First-principles data

When tetragonal Hf1 Mn3 Nb1 Ti1 in I4/mmm, tetragonal is calculated with rVV10, the mean density of states in a window of roughly ±0.4 eV centred on E_F is 0.926 states/eV per atom, the spin polarization near E_F is -32.93 % and the highest spin moment of any atom is 1.420 μB.